DFT results

| crystal | space group | case | functional | remark | effective mass of electrons [mₑ] |
|---|---|---|---|---|---|
| 2H-BaNiO3 | P63/mmc, hexagonal | (0001) in-plane biaxial strain of +2% | HSE06 | doubtful | 1.48 |
| ordered LiTaSe0.5Te1.5 | P3m1, trigonal | at 1 GPa | SCAN | - | 0.43 |
| Pb2AlNbO6 | Fm-3m | +2.4% uniaxial strain along [110], other dimensions held | r2SCAN | - | 0.65 |
| Hg3GeO4 | P1, triclinic | +1.5% biaxial strain in (100), no Poisson relaxation | LDA | - | 0.59 |